GGA-PBEsol gives triclinic Ti8CoRhAl6 (P1) an average distance from Rh to its 12 nearest neighbors of 2.756 angstrom.
r²SCAN gives monoclinic WCo4Rh4 (Cm) an average distance from Rh to its 12 nearest neighbors of 2.639 angstrom and an average distance from Co to its 12 nearest neighbors of 2.629 angstrom.